r²SCAN run on NiCu2AgAl (Pm) finished: average distance from Cu to its 12 nearest neighbors = 2.645 Å, average distance from Ag to its 12 nearest neighbors = 2.688 Å
r²SCAN run on PdCuAu3 (Cm) finished: average distance from Cu to its 12 nearest neighbors = 2.815 Å, average distance from Au to its 12 nearest neighbors = 2.828 Å
r²SCAN run on YTiCu₂Pd₄ (Pmm2, orthorhombic) finished: average distance from Cu to its 12 nearest neighbors = 2.801 Å
PBEsol run on MoAl₃Cu₂ (Imm2, orthorhombic) finished: average distance from Cu to its 12 nearest neighbors = 2.738 Å
PBEsol run on CoCu₇Al₂ (Pm, monoclinic) finished: average distance from Cu to its 12 nearest neighbors = 2.566 Å, average distance from Co to its 12 nearest neighbors = 2.549 Å